Simulation summary

LDA gives C₆H₄Br₂O₂Se (Pc, no. 7) (under 1.5 GPa pressure) (remark: doubtful) a direction-averaged hole mass m_h (harmonic mean) of 3.657 m_e. r²SCAN+rVV10 predicts that C₂₂H₁₀Cl₄N₂ (P1̄, no. 2) (under 3 GPa pressure) (remark: doubtful) has a direction-averaged hole mass m_h (harmonic mean) of 1.447 m_e. GGA-PBEsol predicts that Na4AgI5 (R-3m) has a direction-averaged hole mass m_h (harmonic mean) of 0.963 m_e. r²SCAN+D3(BJ) predicts that C₃H₆O (P2₁/c, no. 14) (under 1.5 GPa pressure) has a direction-averaged hole mass m_h (harmonic mean) of 5.019 m_e.